Computed values

Task: estimate the DFT-PBE result for the (010) surface of Ta3B4 [Immm] (4.9 Å film) (remark: doubtful: it includes the strain energy of another functional's geometry).
Answer: E_surf 3.8 J/m²

Q: What does PET-OMAD-S (machine-learned potential) give for the neutral V_Se defect (site 1 of 4) in PtTiSe4 [P-3m1] (36-atom cell, from the pure elements) (remark: doubtful: it includes the strain energy of another functional's geometry)?
A: The formation enthalpy is 2.0 eV.

Task: estimate the PBEsol+D3(BJ) result for the (10-10) face of NiAs-type SnAu (15.0 Å film) (remark: doubtful: it includes the strain energy of another functional's geometry).
Answer: E_surf 1.1 J/m²

Q: What does PBE+D3(BJ) give for a nanosheet of SnTaSe4 [P2/m] (1 layer)?
A: The workfunction is 5.3 eV.

Task: estimate the DFT-PBE result for the (110) face of cubic KBH4 [F-43m] (9.4 Å film).
Answer: calculated Eg 5.3 eV

Q: What does DFT (LDA) give for the (100) surface of CaBe2Ge2 [P4/nmm] (5.9 Å film)?
A: The E_surf is 1.2 J/m².

Q: What does MACE-MPA-0 (machine-learned potential) give for the (001) face of K2NiF4-type SnBa2O4 (19.9 Å film)?
A: The E_surf is 0.5 J/m².

Q: What does rigid-ion Morse (force field) give for the (110) surface of Mg3ZnO4 [P4/mmm] (10.6 Å film)?
A: The E_surf is 1.1 J/m².

Q: What does DFT-PBEsol give for the neutral V_C defect in TaZrC2 [R-3m] (28-atom cell, from the pure elements)?
A: The formation enthalpy is 0.8 eV.

Task: estimate the DFT-PBE result for Al2InN3 [Cm].
Answer: volume 12 Å³/atom

Q: What does WC give for the (010) face of AlGaInP3 [Cm] (6.0 Å film) (remark: doubtful: it includes the strain energy of another functional's geometry)?
A: The E_surf is 0.9 J/m².

Task: estimate the DFT-PBEsol result for the Ga_Si defect (site 4 of 6) in ordered Sn0.25Ge0.375Si0.375 [P1] (1 in 12).
Answer: substitution energy -0.1 eV

Q: What does DFT-PBE give for the (11-20) face of GaBP2 [P3m1] (7.1 Å film)?
A: The electron affinity (EA) is 4.2 eV.

Task: estimate the revPBE+D3(BJ) result for N substituting for O (next to 4 Zn) in MgZn3O4 [P-4m2] (1 in 16).
Answer: calculated energy separation between the highest filled and lowest empty states 0.000 eV

Q: What does DFT-PBE give for ordered Al0.5Ga0.5N [P3m1]?
A: The calculated minimum direct band gap is 2.880 eV.

Q: What does DFT-PBEsol give for the (100) face of TaScO4 [I-4m2] (7.8 Å film)?
A: The E_surf is 0.8 J/m².

Task: estimate the DFT-PBE result for the Pb_Ga defect in chalcopyrite GaAgSe2 (25% Pb).
Answer: calculated energy separation between the highest filled and lowest empty states 0.000 eV

Task: estimate the DFT-r2SCAN result for PbBaS2 [P21/c].
Answer: average electron effective mass 0.29 m₀

Q: What does MACE-MPA-0 (machine-learned potential) give for CoFeNbSi [F-43m]?
A: The incompressibility is 287 GPa.

Task: estimate the DFT-PBEsol result for the (100) face of TeSe [C2] (16.7 Å film).
Answer: ionization energy 5.1 eV

Task: estimate the DFT (LDA) result for Al6ThLu [P-6m2].
Answer: DOS within ~0.4 eV of EF 0.342 states/eV per atom

Q: What does DFT-PBEsol give for the (100) face of Li2KPS4 [I-42m] (6.5 Å film)?
A: The electron affinity (EA) is 2.8 eV.

Task: estimate the DFT (LDA) result for NiRuGe4 [R-3m].
Answer: DOS within ~0.4 eV of EF 0.464 states/eV per atom

Task: estimate the DFT-PBEsol result for the (101) face of Tl2Au [I4/mcm] (11.1 Å film).
Answer: mean nearest-neighbor separation 2.897 Å, slab thickness d between the centres of the outermost atoms 9.835 Å and minimum atomic pair distance r_min 2.792 Å